DFT results

Q: What does RPBE on rescaled PBEsol geometries give for the B step (close-packed, with a triangular microfacet) on the (111) surface of Pt (Fm-3m) (unreconstructed, one layer high) (remark: the same calculation in r2SCAN+rVV10 missed its lab check)?
A: The formation energy per unit step length extrapolated to the non-interacting step limit from terrace widths between 5.6 and 15.2 Å is 52.7 meV/Å.